{"formula": "PbZrO3", "sg": "Pbam", "xc": "r2SCAN", "K/G": 1.80, "P-wave velocity VP [km s⁻¹]": 5.22, "shear wave velocity [km s⁻¹]": 2.95, "average sound speed v_avg [km s⁻¹]": 3.28, "Debye temperature [K]": 401, "amorphous limit of the lattice thermal conductivity [W/(m·K)]": 1.0}
{"formula": "PtNiMgSc", "sg": "F-43m, #216", "xc": "r2SCAN", "remark": "metallic, and in good metals electrons carry most of the heat", "K/G": 3.68, "P-wave velocity VP [km s⁻¹]": 4.46, "shear wave velocity [km s⁻¹]": 1.99, "average sound speed v_avg [km s⁻¹]": 2.25, "Debye temperature [K]": 267, "amorphous limit of the lattice thermal conductivity [W/(m·K)]": 0.75}
{"formula": "TlAuSb", "sg": "Pna2_1, #33", "xc": "r2SCAN+rVV10", "remark": "metallic, and in good metals electrons carry most of the heat", "K/G": 3.36, "P-wave velocity VP [km s⁻¹]": 2.80, "shear wave velocity [km s⁻¹]": 1.29, "average sound speed v_avg [km s⁻¹]": 1.46, "Debye temperature [K]": 146, "amorphous limit of the lattice thermal conductivity [W/(m·K)]": 0.34}
{"formula": "PtMgY4", "sg": "F-43m, #216", "xc": "r2SCAN", "remark": "metallic, and in good metals electrons carry most of the heat", "K/G": 2.45, "P-wave velocity VP [km s⁻¹]": 3.88, "shear wave velocity [km s⁻¹]": 1.99, "average sound speed v_avg [km s⁻¹]": 2.23, "Debye temperature [K]": 219, "amorphous limit of the lattice thermal conductivity [W/(m·K)]": 0.48}
{"formula": "ZrFe5", "sg": "P6/mmm", "xc": "r2SCAN", "remark": "metallic, and in good metals electrons carry most of the heat", "K/G": 1.78, "P-wave velocity VP [km s⁻¹]": 5.99, "shear wave velocity [km s⁻¹]": 3.39, "average sound speed v_avg [km s⁻¹]": 3.77, "Debye temperature [K]": 467, "amorphous limit of the lattice thermal conductivity [W/(m·K)]": 1.2}
{"formula": "RbSbSe2", "sg": "P-1, #2", "xc": "r2SCAN+rVV10", "K/G": 1.82, "P-wave velocity VP [km s⁻¹]": 2.67, "shear wave velocity [km s⁻¹]": 1.50, "average sound speed v_avg [km s⁻¹]": 1.67, "Debye temperature [K]": 156, "amorphous limit of the lattice thermal conductivity [W/(m·K)]": 0.31}
{"formula": "Y2CaO4", "sg": "Fd-3m, #227", "xc": "r2SCAN", "K/G": 2.43, "P-wave velocity VP [km s⁻¹]": 6.63, "shear wave velocity [km s⁻¹]": 3.42, "average sound speed v_avg [km s⁻¹]": 3.83, "Debye temperature [K]": 454, "amorphous limit of the lattice thermal conductivity [W/(m·K)]": 1.2}
{"formula": "Cu2MgF8", "sg": "P21/c", "xc": "r2SCAN", "K/G": 1.88, "P-wave velocity VP [km s⁻¹]": 4.29, "shear wave velocity [km s⁻¹]": 2.39, "average sound speed v_avg [km s⁻¹]": 2.67, "Debye temperature [K]": 348, "amorphous limit of the lattice thermal conductivity [W/(m·K)]": 0.97}
{"formula": "Ba2GdMoO6", "sg": "C2/m", "xc": "r2SCAN+U", "K/G": 2.16, "P-wave velocity VP [km s⁻¹]": 5.75, "shear wave velocity [km s⁻¹]": 3.08, "average sound speed v_avg [km s⁻¹]": 3.44, "Debye temperature [K]": 414, "amorphous limit of the lattice thermal conductivity [W/(m·K)]": 1.1}
{"formula": "ScFeMgO4", "sg": "Imma, #74", "xc": "r2SCAN+U", "K/G": 2.11, "P-wave velocity VP [km s⁻¹]": 8.38, "shear wave velocity [km s⁻¹]": 4.52, "average sound speed v_avg [km s⁻¹]": 5.04, "Debye temperature [K]": 672, "amorphous limit of the lattice thermal conductivity [W/(m·K)]": 1.9}
{"formula": "CoC6N6H3", "sg": "P-31m", "xc": "r2SCAN", "K/G": 2.05, "P-wave velocity VP [km s⁻¹]": 7.03, "shear wave velocity [km s⁻¹]": 3.82, "average sound speed v_avg [km s⁻¹]": 4.26, "Debye temperature [K]": 548, "amorphous limit of the lattice thermal conductivity [W/(m·K)]": 1.5}
{"formula": "Al5Ag7Ba", "sg": "Imm2, #44", "xc": "r2SCAN", "remark": "metallic, and in good metals electrons carry most of the heat", "K/G": 2.81, "P-wave velocity VP [km s⁻¹]": 4.12, "shear wave velocity [km s⁻¹]": 2.02, "average sound speed v_avg [km s⁻¹]": 2.27, "Debye temperature [K]": 255, "amorphous limit of the lattice thermal conductivity [W/(m·K)]": 0.64}
{"formula": "BeZnTe2", "sg": "Pmn2_1, #31", "xc": "r2SCAN+rVV10", "K/G": 1.72, "P-wave velocity VP [km s⁻¹]": 4.28, "shear wave velocity [km s⁻¹]": 2.45, "average sound speed v_avg [km s⁻¹]": 2.72, "Debye temperature [K]": 276, "amorphous limit of the lattice thermal conductivity [W/(m·K)]": 0.59}
{"formula": "Zn4MgCa2Ge3", "sg": "P-4m2, #115", "xc": "r2SCAN", "remark": "metallic, and in good metals electrons carry most of the heat", "K/G": 1.47, "P-wave velocity VP [km s⁻¹]": 4.94, "shear wave velocity [km s⁻¹]": 2.95, "average sound speed v_avg [km s⁻¹]": 3.26, "Debye temperature [K]": 362, "amorphous limit of the lattice thermal conductivity [W/(m·K)]": 0.84}
{"formula": "Ni8HfY3", "sg": "R3m, #160", "xc": "r2SCAN", "remark": "metallic, and in good metals electrons carry most of the heat", "K/G": 2.35, "P-wave velocity VP [km s⁻¹]": 5.07, "shear wave velocity [km s⁻¹]": 2.64, "average sound speed v_avg [km s⁻¹]": 2.96, "Debye temperature [K]": 360, "amorphous limit of the lattice thermal conductivity [W/(m·K)]": 0.96}
{"formula": "Rh2Mg2Ge", "sg": "P4/mbm, #127", "xc": "r2SCAN", "remark": "metallic, and in good metals electrons carry most of the heat", "K/G": 2.60, "P-wave velocity VP [km s⁻¹]": 5.27, "shear wave velocity [km s⁻¹]": 2.66, "average sound speed v_avg [km s⁻¹]": 2.98, "Debye temperature [K]": 349, "amorphous limit of the lattice thermal conductivity [W/(m·K)]": 0.91}